When GaIn9Sn2 [Pmmm] is calculated with r²SCAN, the N(EF) with SOC is 0.41 per eV per atom. When Pt6SiSnSr2 [C2/m] is calculated with r²SCAN, the N(EF) with SOC is 0.30 per eV per atom. We ran r²SCAN on MnPt4Sb3Sr2 [P-4m2] and found that its N(EF) with SOC is 0.43 per eV per atom. We ran r2SCAN+rVV10 on IrNb2S6 [C2/m] and found that its N(EF) with SOC is 0.16 per eV per atom and its E_coh with spin-orbit coupling is 5.23 eV per atom. When Ca3Ir2Zn3 [Pnma] is calculated with r²SCAN, the N(EF) with SOC is 0.42 per eV per atom and the E_coh with spin-orbit coupling is 3.36 eV per atom. When Ge5Ir3Sr2 [Ibam] is calculated with r²SCAN, the N(EF) with SOC is 0.38 per eV per atom. When AuIrTi2 [P4/mmm] is calculated with r²SCAN, the N(EF) with SOC is 0.83 per eV per atom. We ran r²SCAN on MgNi4Sn [F-43m] and found that its N(EF) with SOC is 1.00 per eV per atom. We ran r²SCAN on Au3Ba2Mg6 [P-62m] and found that its N(EF) with SOC is 0.52 per eV per atom. We ran r2SCAN+rVV10 on TaV2Te6 [C2/m] and found that its N(EF) with SOC is 0.23 per eV per atom. We ran r²SCAN on Nb4Pt3Ru [Pmmm] and found that its N(EF) with SOC is 0.70 per eV per atom and its E_coh with spin-orbit coupling is 6.46 eV per atom. We ran r²SCAN on TeY2Zn2 [R-3m] and found that its N(EF) with SOC is 0.77 per eV per atom. When Y4AuC2 [Cmcm] is calculated with r²SCAN, the N(EF) with SOC is 0.48 per eV per atom. We ran r²SCAN on NaAmTiO4 [P21/m] and found that its N(EF) with SOC is 0.21 per eV per atom. When Al4TaZr [F-43m] is calculated with r²SCAN, the N(EF) with SOC is 0.38 per eV per atom and the E_coh with spin-orbit coupling is 4.99 eV per atom. We ran r²SCAN on Zr6Sb2As [Amm2] and found that its N(EF) with SOC is 0.92 per eV per atom. We ran r²SCAN on Ba4Ru3OsO12 [R-3m] and found that its N(EF) with SOC is 0.31 per eV per atom. We ran r²SCAN on Ag5ZnSb [P4/mmm] and found that its N(EF) with SOC is 0.36 per eV per atom. When Ag4MgSb [C2/m] is calculated with r²SCAN, the N(EF) with SOC is 0.25 per eV per atom. When Al2CuIr2MgTi2 [P-4m2] is calculated with r²SCAN, the N(EF) with SOC is 0.53 per eV per atom and the E_coh with spin-orbit coupling is 5.06 eV per atom. When Ir2Pt [I4/mmm] is calculated with r²SCAN, the N(EF) with SOC is 1.14 per eV per atom and the E_coh with spin-orbit coupling is 5.92 eV per atom. When C3Sc2W2 [C2/m] is calculated with r²SCAN, the N(EF) with SOC is 0.27 per eV per atom and the E_coh with spin-orbit coupling is 7.02 eV per atom. We ran r²SCAN on Ni2Ta3Zr [Fmm2] and found that its N(EF) with SOC is 0.93 per eV per atom and its E_coh with spin-orbit coupling is 6.44 eV per atom. We ran r²SCAN on AuMo5Ta6 [Immm] and found that its N(EF) with SOC is 0.48 per eV per atom. We ran r²SCAN on CsCl-type IrZr and found that its N(EF) with SOC is 0.91 per eV per atom and its E_coh with spin-orbit coupling is 6.82 eV per atom. When Rh2SnY [Fm-3m] is calculated with r²SCAN, the N(EF) with SOC is 0.52 per eV per atom. We ran r²SCAN on Au6In2Mn [P4_2/mnm] and found that its N(EF) with SOC is 0.34 per eV per atom. We ran r²SCAN on Hf2Ir9Sc [P4/mmm] and found that its N(EF) with SOC is 0.85 per eV per atom and its E_coh with spin-orbit coupling is 6.90 eV per atom. We ran r²SCAN on Mg2PtSn2 [P-1] and found that its N(EF) with SOC is 0.35 per eV per atom. We ran r2SCAN+rVV10 on AuTeY2 [Cmcm] and found that its N(EF) with SOC is 0.47 per eV per atom. We ran r²SCAN on Au8Ca3In [R3m] and found that its N(EF) with SOC is 0.45 per eV per atom. When Hf2Ni2Si3 [Cmcm] is calculated with r²SCAN, the N(EF) with SOC is 0.36 per eV per atom and the E_coh with spin-orbit coupling is 5.77 eV per atom.